crystal, system, functional, distance between Sb and its nearest neighbor Te in the -2 charge state [angstrom], "distance of the Sb atom from the lattice site, charge -2 [angstrom]"
α-MoTe₂, Sb(Mo), DFT-HSE06, 2.85, 0.44